V_Si near the interface of Si0.5Ge0.5 grown pseudomorphically on Si(001), Si side of interface 1, d = 3.4 Å by HISS (remark: one site in one model; one charge is only metastable; the same calculation in HSE06 missed its lab check) → energy of the +2/+1 transition level relative to the valence-band edge of Si0.5Ge0.5 -0.34 eV, energy of the +1/0 transition level relative to the valence-band edge of Si0.5Ge0.5 -0.04 eV